First-principles data

Within DFT-HSE06, the complex formed by a Mg substitutional on Hf and a Ba substitutional on Hf in monoclinic HfO2 (remark: the host may rearrange around Ba_Hf–Mg_Hf(0)) is found to have a M_tot (q = 0) of 0 Bohr magnetons.